r2SCAN+rVV10 run on parallel-stacked 3-layer MoS₂ with an AbA BcB AbA sequence, sites lettered from the bottom, anions in capitals, doped by two symmetric gates, carriers at 300 K, atoms held fixed, steps are vacuum above minus below, each extrapolated to the plane midway between the outermost atoms (remark: this method missed its lab check) finished: potential jump when doped with 3×10¹³ e⁻/cm² = 0.0 mV
r2SCAN+rVV10 run on MoTe₂ (H phase, 3 layers, stacking: AbA CaC AbA), sites lettered from the bottom, anions in capitals, doped by two symmetric gates, carriers at 300 K, atoms held fixed, steps are vacuum above minus below, each extrapolated to the plane midway between the outermost atoms (remark: this method missed its lab check) finished: potential jump when doped with 3×10¹³ e⁻/cm² = 0.0 mV